At the optB88-vdW level, the (110) surface of D03 Ta3W [Fm-3m] (6.9 Å film) shows a work function of 5.03 eV.
At the HSE06 level, a (101̄0)-oriented trigonal NbMoCo₄ surface [P3̄m1] (8.1 Å thick) (remark: doubtful) shows a work function of 4.23 eV.